compound; space group; case; functional; result
ordered In0.75Al0.25P0.5As0.5; Cm; (100) in-plane biaxial strain of +1.5%; PBEsol; "hole mass (harmonic mean over directions) 0.104 m_e; energy relative to the unstrained cell 4.384 meV/atom; mean in-plane stress, positive in tension 1.978 GPa"
Mg2Pb4S5Se; P3m1; on the lattice of Mg2Cd4S5Se; PBE; "mean distance to the nearest neighbour 2.502 Å; mean distance from the Pb site to its 4 nearest neighbours 2.665 Å"
InI; F-43m; -; PBEsol; theoretical smallest direct gap 2.092 eV
ordered AlP0.75Sb0.25; Amm2; -; PBE; theoretical band gap 0.43 eV